DFT results

r2SCAN meta-GGA gives ZnIrTa (P-62m) a reflectance (λ = 450 nm) of 57 %, a reflectance (λ = 550 nm) of 51 %, a reflectance (λ = 633 nm) of 53 % and a reflectance (λ = 650 nm) of 53 %.

r2SCAN meta-GGA predicts that Al$_4$PtGd$_2$Ge$_2$ (I4/mmm) has a density of states at the Fermi level with spin-orbit coupling of 0.32 per eV per atom.

r2SCAN meta-GGA gives Cu$_3$PdSr$_4$ (Pmm2) an ε$_2$^inter(3 eV) of 5.8 and an ε$_2$^inter(5 eV) of 2.4.

r2SCAN meta-GGA predicts that Fe$_5$La$_2$B$_4$ (Fmmm) has a density of states at the Fermi energy of 0.30 per eV per atom.

r2SCAN meta-GGA gives Ca2Ni4GaSn3 (P-4m2) an ε$_1$ at 633 nm of -8.8 and an optical dielectric constant (imaginary part, 633 nm) of 12.

r2SCAN meta-GGA gives Ti4WIr (P-3m1) a nearest-neighbour bond length d(Ti–Ir) of 2.66 angstrom and a nearest-neighbour bond length d(Ti–W) of 2.66 angstrom.

r2SCAN+U gives Y2NiGeO6 (P21/c) an electron band mass of 2.70 m_e.

r2SCAN meta-GGA predicts that NbCuSi (P4/nmm) has a L* of 76, a colour parameter a* of 2, a CIELAB b* of 1 and a C*$_{ab}$ of 2.

r2SCAN+rVV10 gives TeS7Br2 (Pnma) a volume per atom of 27.9 Å^3/atom.

r2SCAN+rVV10 gives Ta$_2$CrSeS$_5$ (Cm) an abs(m$_{spin}$) on Cr (SOC) of 2.18 Bohr magnetons and a net μ$_{spin}$ (SOC) of 2.00 μB per formula unit.

r2SCAN meta-GGA gives RuNi$_2$Ta (P4/mmm) a calculated energy gap including spin-orbit interaction of 0.00 eV.

HSE06 hybrid DFT predicts that Sc$_3$HoLi$_4$Se$_8$ (R-3m) (remark: 4f levels left out) has a calculated E$_g$ of 2.09 eV.

r2SCAN meta-GGA gives ZnCu$_2$Ti (F-43m) a L* of 73, a colour parameter a* of -3, a CIELAB b* of 9 and a C*$_{ab}$ of 9.

r2SCAN+U gives CrAlF$_5$ (Immm) a m*$_h$,a of 1.5 m_e.

r2SCAN+rVV10 gives ordered Cs$_{0.5}$K$_{0.5}$CaAs (P4mm) an energy separation between the two highest valence bands of 0.23 eV.

r2SCAN+rVV10 gives FeRb$_2$Te$_2$ (Ibam) a tellurium electric field gradient (V$_{zz}$) of -9.89 ×10²¹ V/m² and a η of the EFG at Te of 0.19.